Simulation summary

Pb2Sn4S3Se3 (space group P2/m), +1.6% biaxial strain in the (001) plane | PBEsol | a 7.352 Å | lattice constant b 4.243 Å | unit-cell parameter c 10.04 Å | theoretical density 6.481 g/cc | average nearest-neighbour interatomic distance 2.955 Å | shortest Sn–neighbor distance in the first coordination shell 2.941 Å
AuAlI$_4$ (space group R-3m), at 1 GPa | PBE+D3(BJ) | a 4.056 Å | unit-cell parameter c 37.83 Å | theoretical density 6.761 g/cc | average nearest-neighbour interatomic distance 2.885 Å | shortest Al–neighbor distance in the first coordination shell 2.868 Å | maximum first-shell bond length around aluminum 2.868 Å
PdCoSe2 (space group R-3m), -1.2% biaxial strain in the (0001) plane | PBE | a 3.349 Å | unit-cell parameter c 22.57 Å | theoretical density 7.346 g/cc | average nearest-neighbour interatomic distance 2.370 Å | shortest Pd–neighbor distance in the first coordination shell 2.419 Å | maximum first-shell bond length around palladium 2.419 Å
PtSeTe (space group P3m1) | PBE+D3(BJ) | a 3.923 Å | unit-cell parameter c 4.900 Å | theoretical density 10.21 g/cc | average nearest-neighbour interatomic distance 2.610 Å | shortest Se–neighbor distance in the first coordination shell 2.587 Å | maximum first-shell bond length around selenium 2.587 Å